## gas-phase reaction SnCl4 + H2S → SnCl3(SH) + HCl
CCSD(T)//PBE0-D3(BJ) results
remark: not checked against measurements
enthalpy of reaction at 298 K: 15.4 kJ mol⁻¹

## dissociative electron attachment to gas-phase AlCl(NH2)2 yielding Cl⁻ and Al(NH2)2
r2SCAN-D4//ωB97X-D3(BJ) results
remark: not checked against measurements
thermochemical reaction threshold ΔE(0 K): 1.59 eV

## Si, (Vac_Si–Li_i) defect complex, total magnetic moment 2 μB for q = +1 and 3 μB for q = 0
r²SCAN results
remark: the spin is unsure; such values missed their lab check
1D effective phonon energy ħΩ, charge +1, +1/0 CCD: 14 meV
structural relaxation energy of the q = 0 state from the atomic positions of the q = +1 state: 0.14 eV
Huang–Rhys factor S for relaxation in charge state 0 from the geometry of charge state +1: 8.6
1D effective phonon energy ħΩ, charge 0, +1/0 CCD: 17 meV
emission bandwidth at 0 K for electron capture by a center of charge +1: 0.09 eV

## InGaZnO4 (amorphous), O atom (neighbours Zn at 1.88 Å (which has 3 O), Zn at 1.98 Å (4 O), Zn at 2.05 Å (4 O), Zn at 2.12 Å (4 O); 2.34 Å from the defect) at an O vacancy (charge +2; the missing O was bonded to 2 In and 2 Zn; nearest metals Zn at 2.2 Å, In at 2.3 Å, In at 2.4 Å, Zn at 2.5 Å and Zn at 3.4 Å)
LAK with a full core hole on r2SCAN geometries results
remark: such values missed their lab check; a learned potential made the glass
ΔE_onset (O K-edge XAS, relative to the same atom without the defect): -0.01 eV
centre-of-gravity shift of the O K-edge absorption spectrum with respect to the same atom in the defect-free cell: -0.41 eV

## the reactant complex of the gas-phase protolysis MoOF4 + HCOOH → MoO(HCOO)F3 + HF, singlet
PW6B95-D3(BJ)//ωB97X-D3(BJ) results
remark: not checked against measurements
enthalpy relative to the separated reactants at 298 K: -71.6 kJ mol⁻¹

## the gas-phase ion-pair formation e⁻ + PH(tBu) → PH⁻ + tBu⁺ + e⁻
CCSD(T)//ωB97X-D3(BJ) results
remark: not checked against measurements
thermochemical reaction threshold ΔE(0 K): 8.43 eV

## bare, distorted (100) surface of cubic TaN, C atom (in C2H6N; bonded to 3 H and N; one of 2 alike) of reacted SiMe3(NMe2) (split into C3H9Si (on N) and C2H6N (on Ta)), areal coverage of 0.65 per square nanometer
PBEsol ΔSCF on r2SCAN+rVV10 geometries results
remark: its lab check passed, but had no case like this; the thin slab distorts; the surface is metastable, as it has a lower form; the slab is probably too thin, so it may be 0.4 eV off; other products may be lower
Fermi-referenced C 1s XPS binding energy calibrated to a single measured peak: 285.80 eV

## gas-phase dissociative ionization e⁻ + Mg(OMe)2 → Mg(OMe) + OCH3⁺ (rearranged) + 2 e⁻
r2SCAN-D4//ωB97X-D3(BJ) results
remark: not checked against measurements
thermochemical reaction threshold ΔE(0 K): 11.19 eV

## aqueous cleavage of the Si-N bond of Si(NH2)3-NH2 (a cluster model of silicon nitride) by water (helped by NH4⁺), associative attack at 1 molar etchant, with 3 more water molecules included explicitly
ωB97M-V/SMD//B3LYP-D4 results
remark: this method missed its lab check; ωB97M-V's Si-N barriers are far below those from measured etch rates
ΔE‡_elec(gas) contribution to ΔG‡ (25 °C): -40.6 kJ mol⁻¹
solvation contribution to the Gibbs free energy of activation (implicit solvent, 25 °C): 15.2 kJ mol⁻¹
ZPE correction to the activation free energy at 25 °C: 13.0 kJ mol⁻¹
thermal enthalpy correction to ΔG‡ (excluding ZPE) at 25 °C: -3.1 kJ mol⁻¹
entropy correction (-TΔS) to the Gibbs activation energy at 25 °C: 56.8 kJ mol⁻¹

## Si32P4O74 supercell representing PSG with Si/P = 8, reaction Si-O + HCl → Si-Cl + H-O of one molecule with one Si-O bond, for one 1.63 Å Si–O bond selected for low product energy, attacked Si coordinated by 4 O, leaving O by 2 Si, Si–O–Si angle 137°
r2SCAN on r2SCAN+rVV10 geometries results
remark: barely checked against measurements; the glass is a bond-switching model; probably about 0.2 eV too low, to judge by coupled cluster on molecules; the starting state may be no true minimum
activation energy E_a from the lowest-energy pre-reaction state at the bond: 2.63 eV

## bare Ru(0001), MoO2Cl2 adsorbed on a full inhibitor layer of acetylacetone (enol) (bound by Hacac → C5H7O2* + ½ H2; 2.5 per nm²), less one molecule per cell,, 1.57 nm² cell
transition-state theory on r2SCAN+rVV10 results
remark: not checked against measurements; with estimated vibrations
molecular desorption activation energy from the local Arrhenius slope at 400 °C: 2.62 eV
log10(ν_des / s⁻¹) for desorption of the intact molecule at 400 °C: 17.4
log10[k_des,mol (s⁻¹)] at 250 °C: -7.9
log10[k_des,mol (s⁻¹)] at 400 °C: -2.2
log10[k_des,mol (s⁻¹)] at 550 °C: 1.3

## the reaction Nb(N(CH3)2)2* → Nb(CH3NCH2)(N(CH3)2)* + H* on Si-terminated NbSi2(10-12)
rev-vdW-DF2 results
remark: this method puts whole depositions too far uphill
reaction energy at infinite separation of the adsorbed species: -0.10 eV

## otherwise hydrogen-terminated Si(001) 2x1 surface, reaction B2H6(g) → BH3* + BH3(g) (dissociative adsorption; one BH3 stays on the Si atom) at the two atoms of one dimer (bare Si and bare Ge), 2.36 nm² surface cell
RPBE//r2SCAN+rVV10 results
remark: r2SCAN+rVV10 missed its lab check on barriers; a lower path may exist; no saddle was found
activation energy with respect to the adsorbed reactant: 0.94 eV
overall energy barrier including desorption (largest rise from any state to a later one): 1.09 eV

## Zn at the bcc-Mo Σ17 (530)[001] symmetric tilt grain boundary, one Mo atom replaced by solute per 0.87 nm² of GB, 2.6 Å from the boundary plane
r²SCAN results
remark: this method missed its lab check
E_seg vs. substitutional solute in bulk Mo (E_seg < 0: segregation favored): -0.05 eV

## the reaction IrCl* → Ir* + Cl* on Al/Ir-terminated IrAl(110)
harmonic transition-state theory on r2SCAN+rVV10//rev-vdW-DF2 results
remark: the same calculation in rev-vdW-DF2 missed its lab check on barriers
log10 of the forward rate constant in s⁻¹ at 200 °C: 5.5
log10 of the forward rate constant in s⁻¹ at 300 °C: 6.7
log10 of the forward rate constant in s⁻¹ at 400 °C: 7.6
log10 k_b (s⁻¹ per site, unit coverages) at 300 °C: 11.9

## gas-phase dissociation Y(EtCp) → Y + EtCp
PBE0-D3(BJ)//ωB97X-D3(BJ) results
remark: not checked against measurements; a ground state's spin is unsure; an atom's spin-orbit lowering may be too small
BDE(0 K): 3.90 eV

## amorphous oxide with a metal composition of In:Ga:Zn = 5:1:6, In atom (bonded to 6 O at 2.09 to 2.60 Å), no defects, quench #1
LAK on r2SCAN geometries results
remark: such values missed their lab check, which had only other elements; a learned potential made the glass
¹¹⁵In NMR quadrupolar coupling parameter C_Q: 221 MHz

## Ag adatom on a free-standing 1T-SnS2 monolayer containing a single top-layer S vacancy
rev-vdW-DF2 on r2SCAN+rVV10 geometries results
remark: not checked against measurements
through-layer migration barrier for an atom landing on the upper face, relative to its landing site: 1.33 eV
crossing barrier from the lower face to the upper face, with the landed adatom as initial state: 1.37 eV

## Al(iPr-amd)(CH3)2 adsorbed on Al-terminated θ-CuAl2(001), iPr-amd: N,N'-diisopropylacetamidinate
optB88-vdW//rev-vdW-DF2 results
remark: the same calculation in rev-vdW-DF2 missed its lab check
adsorption energy ΔE_ads (exothermic negative): -1.17 eV
ΔE_form (ref. Al(s), CH4(g), NH3(g), H2(g)): 5.19 eV

## the reaction SiCH3* + H* → CH4* + Si* on Si-terminated C49-TiSi2(021) (axes a < c < b)
harmonic transition-state theory on optB88-vdW//rev-vdW-DF2 results
remark: the same calculation in rev-vdW-DF2 missed its lab check on barriers
log10 k_fwd (s⁻¹ per site, unit coverages) at 200 °C: -9.0
log10 k_fwd (s⁻¹ per site, unit coverages) at 300 °C: -5.1
log10 k_fwd (s⁻¹ per site, unit coverages) at 400 °C: -2.3
log10 k_b (s⁻¹ per site, unit coverages) at 300 °C: -3.4

## Ir(111), with a quarter layer of O in fcc hollows (2×2), S atom (bonded to 3 Ir of the surface) of adsorbed atomic S, coverage 0.98 per nm²
r2SCAN ΔSCF on r2SCAN+rVV10 geometries results
Fermi-referenced S 2p3/2 XPS binding energy calibrated to a single measured peak: 161.95 eV

## the reaction Ni(CO)4* → Ni(CO)3* + CO* on Al/Ni-terminated NiAl(110) precovered with 6.4 CO per nm², 0.94 nm² cell
rev-vdW-DF2 results
remark: this method missed its lab check on clean surfaces' barriers; it binds differently on the clean surface
change in apparent activation energy relative to the clean surface, both measured from the gas phase: 0.40 eV

## gaseous PHCl2, name: dichlorophosphine
B2GP-PLYP-D3(BJ)//ωB97X-D3(BJ) results
remark: not checked against measurements
adiabatic ionisation energy: 9.54 eV
adiabatic electron affinity (EA_a): 1.33 eV
vertical electron detachment energy of the anion: 3.73 eV

## zinc-blende CSi, Pt_C, in the q = +2 charge state
HSE results
remark: from a small supercell, whose images affect the defect strongly
shortest Pt–Si distance around Pt (×4): 2.23 Å
Pt–Si bond-stretching stiffness for each of the 4 Si atoms closest to Pt: 16.1 eV/Å²

## solid phase of Mo(C6H6)2, molecular crystal, space group Pa-3, 4 formula units per primitive cell, hypothetical packing copied from the Cr analogue
r2SCAN+rVV10//rev-vdW-DF2 results
remark: the same calculation in rev-vdW-DF2 missed its lab check on differences between like compounds; melting and decomposition are ignored; the crystal wasn't fully relaxed
log10 of the 25 °C saturation vapor pressure in Pa: -3.4
log10 of the 75 °C saturation vapor pressure in Pa: -0.9
log10 of the 125 °C saturation vapor pressure in Pa: 1.0
log10 of the 175 °C saturation vapor pressure in Pa: 2.4
equilibrium sublimation temperature at p = 1 Torr: 437 K

## β-Si3N4 (0001) surface with NH2 and NH densities of 6.0 and 6.0 nm⁻², respectively, reaction Hf-N-H* + SiH2I2 → Hf-N-SiH2I* + HI (next cycle's ligand exchange; following N-H* + HfCl4 → N-HfCl3* + HCl and then N-HfCl3* + NH3 → N-HfCl2(NH2)* + HCl and then N-HfCl2(NH2)* + NH3 → N-HfCl(NH2)2* + HCl and then N-HfCl(NH2)2* + NH3 → N-Hf(NH2)3* + HCl; the grafted Hf is bonded to one N and two NH2 of the surface), 1.50 nm² surface cell
ωB97M-V//r2SCAN+rVV10 results
remark: not checked against measurements
precursor-state adsorption energy before reaction (negative = bound): -2.01 eV
E_rxn (separated products vs. separated reactants): -0.50 eV
reaction energy ΔE, separated reactants → adsorbed products (before desorption): -2.45 eV
energy needed to release the adsorbed product into the gas phase: 1.95 eV

## gas-phase reaction ZnH(OEt) → ZnH + OEt
a collision-limit estimate on PBE0-D3(BJ) results
remark: not checked against measurements
upper-bound log10 k(p→∞) at 200 °C, with k in s⁻¹: -19.7
upper-bound log10 k(p→∞) at 300 °C, with k in s⁻¹: -13.1
upper-bound log10 k(p→∞) at 400 °C, with k in s⁻¹: -8.5

## alpha-quartz O2Si (P3221), (B_Si–Cu_i) defect complex, charge 0, C1 symmetry, atom: the defect's B, with 4 O and 1 Cu as neighbours
r²SCAN results
largest principal self-force constant with all other atoms frozen: 37.2 eV/Å²
on-site force constant along the intermediate principal axis (all other atoms fixed): 28.0 eV/Å²
on-site force constant along the softest direction (all other atoms fixed): 19.3 eV/Å²

## gaseous CrO(OH)⁻, quintet, anion of: hydroxooxochromium
ωB97X-D3(BJ) results
Hirshfeld atomic charge of Cr: 0.09 e
Hirshfeld partial charge on the terminal oxygen bound to the central chromium: -0.66 e
sum of Hirshfeld atomic charges over the OH ligand: -0.43 e
Cr Hirshfeld spin population: 3.97
Hirshfeld spin population of the monatomic O ligand on the central Cr: -0.04
Hirshfeld spin population on the hydroxo ligand: 0.07

## aqueous [Cu(OH)(H2O)5]²⁺, octahedral, triplet
ωB97M-V/SMD//B3LYP-D4 with no outer waters results
remark: a ligand is largely a radical, so the oxidation state is only formal
smallest Cu–O(water) Wiberg bond index (WBI): 0.08
greatest Cu–O_w Wiberg index among the water ligands: 0.18
Cu–OH Wiberg bond index: 0.07

## Os (P63/mmc), Co on Os's site
r²SCAN results
q_Bader(Co): 0.28 e
Co site moment, m(Co): 1.26 μB
V_rel: -2.8 Å3
shortest cobalt-osmium distance: 2.66 Å

## layered hexagonal (held flat) AlN with La on 16.7% of the cation sites, clamped to the wurtzite phase's (0001) plane at +1% biaxial strain, one quasi-random Al40La8N48 cell
HSE06 on r2SCAN+rVV10 geometries results
remark: not checked against measurements
relative energy with respect to the wurtzite film: 397.9 meV per formula unit